[HSE06 hybrid DFT] B1 MgO, Ti-B pair (Ti_Mg–B_Mg), charge +1, spin 1, about C1 symmetry, nucleus: Mg with 5 O at 2.01 to 2.10 Å, 3.05 Å from the atom with the most spin: quadrupole coupling eQVzz/h of ²⁵Mg = 7.93 MHz, field-gradient asymmetry η = 0.19, net spin on the atom (in its Voronoi cell) = 0.025 electrons, net s spin on the atom (in its PAW sphere) = 0.001 electrons, net p spin on the atom (in its PAW sphere) = 0.002 electrons, net d spin on the atom (in its PAW sphere) = 0.002 electrons
[DD-PBE0 on HSE06 geometries] alpha-Al2O3 [R-3c], Mg on Al's site next to interstitial Cu, charge +1, spin 1/2, about C1 symmetry, nucleus: Mg with 6 O at 1.91 to 2.08 Å and 1 Cu at 2.20 Å, part of the defect, 2.2 Å from the atom with the most spin: quadrupole coupling eQVzz/h of ²⁵Mg = 0.13 MHz, net spin on the atom (in its Voronoi cell) = -0.004 electrons